Formula; Space group; Case; Theory; Density of states within about 0.2 eV of the Fermi level [states/eV per atom]; Spin polarisation near the Fermi level [%]; Largest spin moment on one atom [μB]; Energy relative to the unstrained cell [meV/atom]; Mean in-plane stress, positive in tension [GPa]
Cu2CrGeSe4; #121; -3% biaxial strain in the (001) plane; DFT (PBEsol); 0.531; 46.46; 2.949; 5.934; -1.401